| Compound | System | Method | Remark | Result |
|---|---|---|---|---|
| SiH2CH3* on Si-terminated tetragonal WSi2(112) with F* preadsorbed at 16.9 nm⁻² | periodic surface cell of 1.24 square nanometres | rev-vdW-DF2 | the surface itself rearranges; the layer rearranges into a lower form than its reference; the layer has a lower arrangement that the search missed; may include a further rebuilding of the surface | net charge of the adsorbed species by Bader analysis 0.39 e; work-function difference between the surface with and without the adsorbate -0.47 eV; largest harmonic frequency of the adsorbed species 3065 1/cm |
| BH2 adsorbed on Mo(110) precovered with 2.3 (Cp) per nm² | 1.75 nm² cell | rev-vdW-DF2 | - | net charge of the adsorbed species by Bader analysis -0.76 e; work-function difference between the surface with and without the adsorbate 0.15 eV; largest harmonic frequency of the adsorbed species 2283 1/cm |
| HCOO on Ir(111) at an initial Cp coverage of 1.9 nm⁻² | periodic surface cell of 1.61 square nanometres | rev-vdW-DF2 | the layer has a lower arrangement that the search missed | net charge of the adsorbed species by Bader analysis -0.56 e; work-function difference between the surface with and without the adsorbate -0.07 eV; largest harmonic frequency of the adsorbed species 2929 1/cm |
| atomic H adsorbed on Al-terminated RuAl(100) precovered with 1.9 dmbd per nm² | 1.61 nm² cell, dmbd: 2,3-dimethylbutadiene | rev-vdW-DF2 | - | net charge of the adsorbed species by Bader analysis -0.41 e; work-function difference between the surface with and without the adsorbate -0.02 eV; largest harmonic frequency of the adsorbed species 1929 1/cm |
| trisilylamine adsorbed on bare hexagonal La2O3(0001) | molecular adsorption, coverage 0.83 nm⁻² | r2SCAN+rVV10 | - | net charge of the adsorbed species by Bader partitioning 0.18 e; shift in the local vacuum level above the surface upon adsorption 0.92 eV |
| adsorbed Pt(cyclo-C(CH2)CHCHCHCH) on the (111) facet of platinum | - | rev-vdW-DF2 | an adsorbate's ring lies on the surface, and has nearly left its metal | net charge of the adsorbed species by Bader analysis 0.13 e; work function change upon adsorption at one adsorbate per 1.29 nm² -1.21 eV; largest harmonic frequency of the adsorbed species 3100 1/cm |
| atomic hydrogen adsorbed on rhodium (111) with hydrogen preadsorbed at 9.9 atoms/nm² | periodic surface cell of 1.01 square nanometres | rev-vdW-DF2 | - | net charge of the adsorbed species by Bader analysis -0.14 e; work-function difference between the surface with and without the adsorbate -0.01 eV; largest harmonic frequency of the adsorbed species 1147 1/cm |
| SiH2I2 on Si-terminated NbSi2(10-12) with 16.3 F atoms per nm² preadsorbed | periodic surface cell of 1.53 square nanometres | rev-vdW-DF2 | the surface itself rearranges; it may split as it lands; the layer has a lower arrangement that the search missed; may include a further rebuilding of the surface | net charge of the adsorbed species by Bader analysis 0.08 e; work-function difference between the surface with and without the adsorbate -0.11 eV; largest harmonic frequency of the adsorbed species 2207 1/cm |